the reaction CH3C(CH2)(CH3)N* → CH3C(CH3)N* + CH2* on Mo(321)
functional: optB88-vdW//rev-vdW-DF2
remark: not checked against measurements
reaction energy with each species adsorbed separately: 0.27 eV

reaction SiCl2I* → SiClI* + Cl* on Si-terminated ZrSi2(021) (axes c < a < b)
functional: optB88-vdW//rev-vdW-DF2
remark: not checked against measurements
reaction energy with each species adsorbed separately: -0.66 eV

RuO(acac)* dissociation to Ru(acac)* + O* on the (10-11) surface of ruthenium, acac: acetylacetonate
functional: optB88-vdW//rev-vdW-DF2
remark: this method puts whole depositions too far uphill; close to its periodic image, so may depend on the cell's size
reaction energy with each species adsorbed separately: -0.25 eV

surface step CHCHCHCHCHCHCHCH* + O* → CHCHCHCHCHCHCCH* + OH* on the (111) face of copper
functional: rev-vdW-DF2
remark: not checked against measurements
reaction energy with each species adsorbed separately: 0.00 eV

dissociation of adsorbed BH2Cl into adsorbed BHCl and H on Ni(111)
functional: optB88-vdW//rev-vdW-DF2
remark: not checked against measurements
reaction energy with each species adsorbed separately: -0.24 eV

the reaction SiH3OC(CF3)(CHC(CF3)(O))* → hfac* + SiH3* on Rh(211), hfac: hexafluoroacetylacetonate
functional: optB88-vdW//rev-vdW-DF2
remark: not checked against measurements; a bond is so stretched that an adsorbate may be little more than its pieces
reaction energy with each species adsorbed separately: -1.31 eV

surface step CoCl2* + B* → CoCl* + BCl* on the (0001) face of cobalt
functional: optB88-vdW//rev-vdW-DF2
remark: this method puts whole depositions too far uphill
reaction energy with each species adsorbed separately: -0.21 eV

elementary step AlH(CH3)2* + * → AlH(CH3)* + CH3* on Al-terminated RuAl(100)
functional: RPBE//rev-vdW-DF2
remark: this method puts whole depositions too far uphill
reaction energy with each species adsorbed separately: 0.34 eV

amorphous Al2O3 with 7.2 OH/nm², reaction MoF6 → MoF5* + F* at a full inhibitor layer of butylphosphonic acid (bound by BuPO3H2 + OH* → PC4H10O3* + H2O; 5.4 per nm²), less one molecule per cell,, 1.11 nm² cell
functional: HSE06-D3(BJ)//r2SCAN+rVV10
remark: not checked against measurements; one patch of a glass that a learned potential made; the reference layer relaxed to a lower form; the slab has a lower form
reaction energy to the adsorbed products, relative to the separated reactants: -0.99 eV

formation of cyclo[CH2CH2CH2CH2CH2CH2CH2CH]* and H* from cyclo[CH2CH2CH2CH2CH2CH2CH2CH2]* on the Ir(211) facet
functional: optB88-vdW//rev-vdW-DF2
remark: not checked against measurements
reaction energy with each species adsorbed separately: -0.54 eV

Si0.5Ge0.5(100)-(2×1):H surface (one H per dimer atom), reaction Si-H* + SiH3(NiPr2) → Si-SiH3* + HNiPr2 (ligand exchange on a hydrogen-ended surface), 1.22 nm² cell
functional: ωB97M-V//r2SCAN+rVV10
remark: not checked against measurements; one random arrangement of the alloy; the by-product is still bonded
reaction energy from separated reactants to adsorbed products, before desorption: -0.05 eV
product desorption energy: 0.10 eV

α-cristobalite SiO2(101) with 4.9 OCH3 per nm², reaction SiMe3(NMe2) → SiMe3* + NMe2* (opening one of the surface's Si-O bonds; SiMe3(NMe2) = (dimethylamino)trimethylsilane), 1.63 nm² cell
functional: ωB97M-V//r2SCAN+rVV10
remark: not checked against measurements
reaction energy with the products still adsorbed and the surface annealed, referenced to the separated reactants: 1.65 eV

transfer of one hydrogen atom from H2O* to the surface, leaving OH*, on O-modified NiAl(110) (Al/Ni-terminated, 10.7 preadsorbed O/nm²), 0.94 nm² cell
functional: r2SCAN+rVV10//rev-vdW-DF2
remark: not checked against measurements; the surface itself rearranges; an adsorbed state may be short-lived
reaction energy with each species adsorbed separately: -0.41 eV

fluorinated (110) facet of rutile-phase SnO2 bearing 4.7 terminally bonded and 4.7 bridge-bonded fluorine atoms per nm², etch step *SnF + *O + HF(g) + H2O(g) → *SnF-F + *O-H + H2O(g) (HF splitting its H-F bond over SnF and O, with H2O as the proton's relay), 1.29 nm² cell
functional: HSE06-D3(BJ)//r2SCAN+rVV10
remark: not checked against measurements; other bonds change too; sensitive to the slab's thickness
lowest reaction energy found among the sites, separated reactants to separated products: 1.28 eV

a-Si3N4 (4.3 F nm⁻², 4.3 NH nm⁻²), etch step (*N)2SiF2 + CHF3(g) → (*N)SiF3 + *N(CHF2) (CHF3 breaking the Si-N back bond; once the site has reacted with 1 HF), at the Si that starts bonded to F at 1.58, F at 1.58, N at 1.72 and N at 1.74 Å, whose 1.72 Å bond breaks, 1.16 nm² cell
functional: r2SCAN+rVV10
remark: not checked against measurements; its edge-sharing tetrahedra may be unusually reactive; one patch of a glass that a learned potential made; one site of one small amorphous model; the surface is metastable, as it has a lower form
product energy relative to the separated reactants: -0.80 eV

conversion of Al(N(CH3)2)2* and TiCl4* to Al(N(CH3)2)2Cl* and TiCl3* on aluminum-terminated γ-TiAl(110)
functional: optB88-vdW//rev-vdW-DF2
remark: this method puts whole depositions too far uphill
reaction energy with each species adsorbed separately: 0.11 eV